First-principles data

1. first transition state in the aqueous cleavage of the In-O bond of In(OH)2(H2O)-OGa(OH)2(H2O) (a cluster model of an oxide of In, Ga, Zn or Sn, such as IGZO or ITO) by HF with H3O⁺, 3 further explicit waters, etchant at 1 mol/L, its parts already together, a path on which the metal first binds the new group; at this point: In-F forms: B3LYP-D4/C-PCM In-O distance (bond to the leaving group) 2.200 Å, magnitude of the imaginary frequency 125 cm-1, In-F distance (forming bond) 2.544 Å, angle between the forming bond and the bond to the leaving group 144 degrees
2. first transition state in the aqueous cleavage of the In-O bond of [In(OH)3-OSi(OH)3]⁻ (a cluster model of a silicate of In) by H2O2 (keeping its O-O bond), 3 further explicit waters, etchant at 1 mol/L, a path on which the metal first binds the new group; at this point: In-O forms: B3LYP-D4/C-PCM In-O distance (bond to the leaving group) 2.093 Å, magnitude of the imaginary frequency 64 cm-1, In-O distance (forming bond) 3.052 Å, angle between the forming bond and the bond to the leaving group 69 degrees
3. gaseous In(OH)2⁺, singlet, cation of: dihydroxoindium: ωB97X-D3(BJ) In-O distance (center to ligand) 1.883 Å, O-In-O angle 171 degrees
4. first transition state in the aqueous cleavage of the In-O bond of In(OH)2(H2O)-OSn(OH)3 (a cluster model of an oxide of In, Ga, Zn or Sn, such as IGZO or ITO) by HF2⁻, 3 further explicit waters, etchant at 1 mol/L, a path on which the metal first binds the new group; at this point: In-F forms: B3LYP-D4/C-PCM In-O distance (bond to the leaving group) 2.195 Å, magnitude of the imaginary frequency 101 cm-1, In-F distance (forming bond) 2.830 Å, angle between the forming bond and the bond to the leaving group 126 degrees
5. gaseous In(OAc), name: (acetato)indium: ωB97X-D3(BJ) In-O distance (center to ligand) 2.325 Å, O-In-O angle 57 degrees
6. gaseous InOF, name: fluorooxoindium: ωB97X-D3(BJ) In-O distance 1.820 Å, In-F distance 1.903 Å, F-In-O angle 180 degrees
7. In<sub>2</sub>O<sub>3</sub> model cluster InF<sub>2</sub>(H<sub>2</sub>O)-OIn(OH)<sub>2</sub>(H<sub>2</sub>O) at the second transition state of its indium–oxygen bond scission by HF in aqueous medium, 3 further explicit waters, etchant at 1 mol/L, a path on which the metal first binds the new group; at this point: In-O breaks and H transfer: B3LYP-D4/C-PCM In-O distance (bond to the leaving group) 3.021 Å, magnitude of the imaginary frequency 99 cm-1